optB86b-vdW predicts that RbIrAs (rubidium iridium arsenide) in P4/nmm, no. 129 has a magnetic moment of 0.00 μB per atom.

DFT-PBEsol predicts that Zr5Al3N in P63/mcm has a magnetic moment of 0.00 μB per atom.

DFT-r2SCAN predicts that intermetallic Ta4NbRh in Cmmm, no. 65 has a magnetic moment of 0.00 μB per atom.

DFT-r2SCAN gives K2Ag2Zn15 in R-3m a magnetic moment of 0.00 μB per atom.